First-principles data

Within r2SCAN, BaZn2Sb2 (space group P-3m1) is found to have a density of 5.84 g/cm³, an energy above competing phases of 42 meV/atom and a cohesive energy of 2.64 eV/atom.
Within r2SCAN, O3SnTi (space group No. 182) is found to have a density of 4.43 g/cm³, an energy above competing phases of 11 meV/atom and a cohesive energy of 5.84 eV/atom.